Calculated properties

We ran PET-OMAD-S (machine-learned potential) on Al7P4As3 (space group Cm, #8) and found that its lowest zone-center optical phonon frequency (negative if imaginary) is 74.05 1/cm.

We ran rigid-ion Morse (force field) on ordered Ge0.25Si0.75O2 (space group C2, #5) (at 4 GPa) and found that its lowest zone-center optical phonon frequency (negative if imaginary) is 96.55 1/cm.